DFT results

Rb3AsO4 (Pnma) was studied in r²SCAN, where its G-modulus equals 16.0 GPa, its Young modulus equals 41.7 GPa, its Poisson's ratio equals 0.30, its volumetric mass density equals 4.02 g/cm³, its incompressibility K equals 35.1 GPa and its A$_U$ equals 0.19. Within r²SCAN, Mg3IrPd2In3 (P-62m) is found to have a free-carrier plasma energy without interband screening of 4.72 eV, a lowest unscreened intraband plasma energy over electric-field directions of 4.45 eV, a lowest plasmon energy of 12.39 eV, a quasi-static Q$_{LSPR}$ (−ε$_1$/ε$_2$) at 633 nm of 0.72, a solar absorptance of an opaque sample of 34 % and a luminous transmittance of a 10 nm thick film of 33 %. Within r²SCAN+U, Sr$_2$PuO$_4$ (strontium plutonium oxide) (No. 55) is found to have a largest sphere-integrated spin magnetisation of 3.53 μB and an energy by which the best altermagnetic configuration is favored over the best non-altermagnetic one of -4.7 meV per magnetic atom. NiPdCuAl intermetallic (No. 119) was studied in r²SCAN, where its hyperbolic spectral bandwidth Δ(ħω) equals 0.00 eV and its average interband contribution to Im(ε) in the 800–2500 nm range equals 21. C$_8$H$_{14}$CaCl$_2$N$_6$O$_4$ (No. 2) was studied in r²SCAN+rVV10, where its mean Bader charge on calcium atoms equals 1.67 e, its mean Bader charge on carbon atoms equals 0.90 e, its mean Bader charge on oxygen atoms equals -1.29 e, its mean Bader charge on nitrogen atoms equals -1.33 e, its mean Bader charge on hydrogen atoms equals 0.42 e and its mean Bader charge on chlorine atoms equals -0.77 e. Within r²SCAN, Sc$_6$CuZn$_3$ intermetallic (No. 11) is found to have a shortest Sc–Cu distance of 2.58 Å and a shortest Sc–Zn distance of 2.74 Å. BaRhIrGe$_2$ (barium rhodium iridium germanide) (No. 119) was studied in r²SCAN, where its electron occupation of the 5p subshell per barium atom equals 6.0, its centroid of the occupied Ba 5p PDOS (E$_F$ = 0) equals -13.84 eV, its electron occupation of the 4d subshell per rhodium atom equals 8.4, its centroid of the occupied Rh 4d PDOS (E$_F$ = 0) equals -2.91 eV, its electron occupation of the 5d subshell per iridium atom equals 8.1 and its centroid of the occupied Ir 5d PDOS (E$_F$ = 0) equals -3.14 eV. NbPd$_7$Pt$_4$ intermetallic (No. 2) was studied in r²SCAN, where its mean Bader charge on niobium atoms equals 1.66 e, its mean Bader charge on palladium atoms equals -0.07 e and its mean Bader charge on platinum atoms equals -0.30 e. Within r²SCAN, ScNiRuSn intermetallic (No. 216) is found to have an electron occupation of the 3d subshell per scandium atom of 1.9, a centroid of the occupied Sc 3d PDOS (E$_F$ = 0) of -2.51 eV, an electron occupation of the 3d subshell per nickel atom of 8.9, a centroid of the occupied Ni 3d PDOS (E$_F$ = 0) of -2.43 eV, an electron occupation of the 4d subshell per ruthenium atom of 7.6 and a centroid of the occupied Ru 4d PDOS (E$_F$ = 0) of -2.29 eV. Within r²SCAN+rVV10, C$_8$H$_{16}$Br$_2$CuN$_8$O$_2$ (No. 14) is found to have a volume magnetization μ$_{0M}$ of 0.031 T. UC10O2N2H10Cl4 (P-1, no. 2) was studied in r²SCAN+rVV10, where its electron occupation of the 2p subshell per nitrogen atom equals 3.4, its mean energy of the filled nitrogen 2p states measured from the valence band edge equals -6.71 eV, its electron occupation of the 1s subshell per hydrogen atom equals 0.6, its mean energy of the filled hydrogen 1s states measured from the valence band edge equals -6.11 eV, its electron occupation of the 6d subshell per uranium atom equals 1.8 and its mean energy of the filled uranium 6d states measured from the valence band edge equals -2.56 eV. Within r²SCAN+rVV10, Rb$_2$TlSb (rubidium thallium antimonide) (No. 11) is found to have an electron band mass of 0.65 m0.